Computed values

- TlAsSe₂ (Cm): DFT (r2SCAN) heat of formation -0.24 eV atom⁻¹
- BiSbO$_3$ (Pna2$_1$): DFT-PBEsol heat of formation -1.29 eV atom⁻¹